[LDA on r2SCAN+rVV10 geometries] a free-standing (001) film of 6 cation layers cut from polar orthorhombic (Pca21) ZrO2, polar axis c, 1×2 cell, with 2 × (OH⁻ added on the positive face and H⁺ added on the negative face), doped with 1 La for Zr and 1 interstitial H per 53 Å² cell, dopants in the outermost cation layer at the polarization's negative face (remark: the same calculation in r2SCAN+rVV10 missed its lab check; includes a rearrangement of a face with the dopants in the middle): E_seg vs. slab center (negative favors segregation) = -1.684 eV per La